First-principles data

1. CrB-structured YSi(111) with a Sn(100) overlayer: r2SCAN+rVV10 interfacial separation 2.43 angstrom
2. orthorhombic perovskite-structured LaScO<sub>3</sub>(001) with a CoAl(110) overlayer: r2SCAN+rVV10 interfacial separation 1.95 angstrom
3. Mg-terminated cubic perovskite-structured KMgF<sub>3</sub>(001) with a Zr(0001) overlayer: r2SCAN+rVV10 interfacial separation 2.47 angstrom
4. Ca-terminated orthorhombic perovskite-structured CaSnO<sub>3</sub>(010) with a NiAl(110) overlayer: r2SCAN+rVV10 interfacial separation 2.51 angstrom
5. Au(111) on SiO2(001) (α-cristobalite structure): r2SCAN+rVV10 interfacial separation 1.37 angstrom
6. SnO2-terminated cubic perovskite-structured BaSnO<sub>3</sub>(001) with a CuAu(101) overlayer: r2SCAN+rVV10 interfacial separation 2.19 angstrom
7. Al-terminated 211 MAX-structured Ti<sub>2</sub>AlC(0001) with a RuAl(110) overlayer: r2SCAN+rVV10 interfacial separation 2.06 angstrom
8. lithiophosphate-structured Li<sub>3</sub>PO<sub>4</sub>(110) with an Ag(001) overlayer: r2SCAN+rVV10 interfacial separation 2.43 angstrom
9. N-terminated ε-Fe2N-structured Ta<sub>2</sub>N(0001) with an Y(0001) overlayer: r2SCAN+rVV10 interfacial separation 1.40 angstrom
10. lithium metasilicate-structured Li<sub>2</sub>SiO<sub>3</sub>(100) with a Cu(001) overlayer: r2SCAN+rVV10 interfacial separation 2.23 angstrom
11. GeO<sub>2</sub>(101) (rutile type) with an Ag(001) overlayer: r2SCAN+rVV10 interfacial separation 1.53 angstrom
12. sinoite-structured Si<sub>2</sub>N<sub>2</sub>O(110) with an Ag(111) overlayer: r2SCAN+rVV10 interfacial separation 1.96 angstrom